GGA-PBE predicts that the F–Si(O)–Si–CH3 dimer under a strain of +1% has an E_strain + E_steric of 0.87 eV per dimer.
band alignment in G0W0 (on r²SCAN's bands) gives the (0001) surface of ilmenite CdSnO3 (R-3) an E_vac − E_VBM at the G0W0 level of 7.61 eV and an electron affinity χ of the lowest-energy surface from G_0W_0 of 4.48 eV.
r2SCAN meta-GGA predicts that the (001) surface of MgAlSi (Pnma) has a H2 dissociation barrier starting from the gas-phase molecule at the r2SCAN level of 0.53 eV, a r2SCAN energy of H2 fragments coadsorbed on neighboring sites of -0.58 eV and a H2 dissociation TS energy (r2SCAN) of 0.53 eV.
Our DFT code (r²SCAN) predicts that 10^20.6 cm⁻³ Nb-doped WS2 from growth at 900 °C and anion share 0.8 (remark: an upper limit) has a log10(compensating charge concentration [cm^-3]) of 12.
r²SCAN+U predicts that FeGaO2Cl2 (P2_1, no. 4) has a theoretical density of 3.00 g/cm³ and a formation energy with respect to competing phases of 48 meV/atom.
r2SCAN meta-GGA predicts that La2NiIn (Cmcm, no. 63) (remark: the magnetic order is undecided) has a magnetic moment of 0.18 μB/atom.
r2SCAN meta-GGA predicts that KThPt2 (Pmmn, no. 59) has a cell volume per atom of 26.9 Å3/atom.
r2SCAN meta-GGA predicts that NbFeB (P-62m, no. 189) has a calculated bandgap energy of 0.00 eV.
r2SCAN meta-GGA predicts that CaLa2PtGe2 (Pnma, no. 62) has a theoretical density of 6.93 g/cm³, a formation energy with respect to competing phases of 49 meV/atom, a cohesive energy of 4.89 eV per atom and a DOS at EF of 0.09 per eV per atom.
rev-vdW-DF2 gives Zr2BCl2 (R-3m, no. 166) a sliding barrier ΔE_slide of 1.07 meV Å⁻² and an energy barrier for interlayer sliding at the more resistant gap if two exist of 1.07 meV Å⁻².
a learned potential, on slabs that it relaxed and DFT didn't predicts that CaNdNi2 (R3m, no. 160) has an average surface energy of the equilibrium crystal shape from slabs relaxed with a machine-learned potential rather than DFT of 0.79 J/m², an area fraction of the dominant facet family in the Wulff shape (MLIP-relaxed slabs, no DFT relaxation) of 48 %, a flatness of the Wulff polyhedron based on surface slabs relaxed only with a machine-learned force field of 2.33, an elongation of the Wulff construction from slabs optimized with a machine learning interatomic potential but not with DFT of 1 and an ECS sphericity from MLFF-relaxed slabs without DFT relaxation of 0.84.
r2SCAN meta-GGA predicts that Zn4Ga (P-3m1, no. 164) has a theoretical density of 7.38 g/cm³, a formation energy with respect to competing phases of 47 meV/atom, a cohesive energy of 1.70 eV per atom and a DOS at EF of 0.23 per eV per atom.
r2SCAN meta-GGA gives LaLuSe3 (Cmcm, no. 63) a cell volume per atom of 26.8 Å3/atom.
r²SCAN+rVV10 predicts that TlOF (Pmmn, no. 59) has a theoretical density of 9.59 g/cm³, a cohesive energy of 3.40 eV per atom and a DOS at EF of 0.023 per eV per atom. As measured, TlOF (cubic, I213) has a density of 9.9 g/cm³.
HSE06 hybrid DFT predicts that Pb2AuBr5 (P2_1/c, no. 14) has a calculated minimum direct band gap of 2.87 eV.
PBE bands corrected to HSE06 with PBE electron-phonon scattering, in energy-diffusion and device equations predicts that 20 µm of 3C-GaInN2, doped to 2e15 cm⁻³ has a breakdown voltage of 674 V.
GGA-PBE predicts that nickeline (NiAs) (P6_3/mmc, no. 194) has a theoretical density of 7.64 g/cm³, a cohesive energy of 4.14 eV per atom and a DOS at EF of 0.58 per eV per atom. As measured, NiAs (P63/mmc) has a density of 7.8 g/cm³ (nickeline, printed as specific gravity).
r2SCAN meta-GGA predicts that a H interstitial defect in SmScPd (P-62m, no. 189) (remark: 4f moments left out) has an E_bind (single H interstitial) of 0.85 eV, a ΔV on adding one H atom of 0.5 Å^3 and a ΔM_tot of the cell on adding one H atom of -1.11 Bohr magnetons.
effective-mass theory with HSE06 parameters and dopant level predicts that magnesium-doped GaP (dopant concentration 2×10¹⁶/cm³, strain +0.43%) has a dopant ionisation energy of 45.3 meV.
r²SCAN+rVV10 gives Rb2AgCl3 (Pnma) an enthalpy of formation of -1.75 eV per atom.
r2SCAN meta-GGA gives RhVO4 (I41md) a magnetic moment of 0.00 μB/atom.
r²SCAN+rVV10 gives NaOH (Cmc21) an enthalpy of formation of -1.48 eV per atom. Experimentally, NaOH (Cmcm) has a formation enthalpy of -425.93 kJ/mol (298 K).
VASP (PBE) predicts that 10 µm of 3C-BP, doped to 7e15 cm⁻³ (remark: an upper limit) has a common logarithm of the tunnelling current at the onset of breakdown of -20 A/cm².
HSE06 hybrid DFT gives lead-zinc melilite (Pb2ZnSi2O7) a calculated minimum direct band gap of 4.05 eV.
r²SCAN+rVV10 gives HfSnS4 (P-3m1, no. 164) a magnetic moment of 0.00 μB/atom.
r2SCAN meta-GGA predicts that GeWO4 (P2_13, no. 198) has a theoretical density of 5.50 g/cm³, a formation energy with respect to competing phases of 122 meV/atom and a cohesive energy of 5.73 eV per atom.
r2SCAN meta-GGA gives NbIrGe (Pnma, no. 62) a theoretical density of 12.71 g/cm³, a formation energy with respect to competing phases of -66 meV/atom, a cohesive energy of 6.40 eV per atom and a DOS at EF of 0.20 per eV per atom.
r2SCAN meta-GGA gives defect chalcopyrite CdGa2S4 (I-4, no. 82) a theoretical density of 3.95 g/cm³, a formation energy with respect to competing phases of -30 meV/atom and a cohesive energy of 3.50 eV per atom. Measurements on it find a density of 4.03 g/cm³ (defect chalcopyrite).
r2SCAN meta-GGA gives Si: silicon with 1 B, 1 P and 1 H added, and 1 Si removed, in charge state +1, structure 6d7da7 an energy difference ΔE with respect to the starting configuration of -1.49 eV.
r²SCAN+rVV10 gives 2H-SnS2 (P-3m1) a sliding barrier ΔE_slide of 1.72 meV Å⁻² and an energy barrier for interlayer sliding at the more resistant gap if two exist of 1.72 meV Å⁻².
VASP (PBEsol) gives Ge_(1−x)Si_x (x = 50%) doped with 10^19.5 cm⁻³ Ga and grown at 850 °C a log10 of the hole concentration in cm⁻³ of 19.50 and a thermodynamic supersaturation of -0.444 eV.
r²SCAN+rVV10 predicts that the (331) facet of Li2PdSb (F-43m, no. 216) has a specific surface energy of 0.91 J/m².